Computed values

| Compound | System | Functional | Remark | Nearest-neighbour distance from the molecule's Hf to inhibitor H [Å] | h(Hf) of the precursor above the uppermost heavy atom of the unperturbed layer [Å] | net Bader charge of the adsorbed molecule [e] |
|---|---|---|---|---|---|---|
| OH-terminated amorphous HfO₂ (6.7 OH nm⁻²) | tetrakis(ethylmethylamido)hafnium adsorbed on a full inhibitor layer of bis(dimethylamino)dimethylsilane (bound by SiMe2(NMe2)2 + H* → SiC4H12N* + C2H7N; 1.7 per nm²), slab cell with a surface area of 1.19 nm² | r2SCAN+rVV10 | one patch of a glass that a learned potential made | 3.19 | 0.7 | 0.01 |
| bare W(110) slab | tetraisopropoxohafnium adsorbed on a full inhibitor layer of (dimethylamino)trimethylsilane (bound by SiMe3(NMe2) → SiC5H14N* + ½ H2; 2.0 per nm²), slab cell with a surface area of 1.48 nm² | r2SCAN+rVV10 | - | 3.41 | 2.4 | -0.02 |
| bare Ru(0001) | HfI4 adsorbed on a full inhibitor layer of ethanol (bound by EtOH → C2H5O* + ½ H2; 5.7 per nm²), less one molecule per cell,, 1.57 nm² cell | r2SCAN+rVV10 | it binds more strongly between the inhibitors | 3.17 | 3.3 | -0.01 |